Li8SnPbO8 (Amm2, #38) was studied in DFT-HSE06, where its mass density equals 4.404 g/cm3, its mean nearest-neighbour distance equals 1.950 Å, its lattice parameter along the a axis equals 6.437 Å, its b lattice parameter equals 8.216 Å, its c equals 7.263 Å and its average nearest-neighbor distance at the 4-coordinate Pb site equals 2.058 Å. Within DFT-r2SCAN, In3Ga4BSb8 (P3m1) is found to have a mass density of 5.588 g/cm3, a mean nearest-neighbour distance of 2.639 Å, a lattice parameter along the a axis of 4.360 Å, a c of 29.02 Å and an average distance from the Sb site to its first coordination shell of 2.692 Å.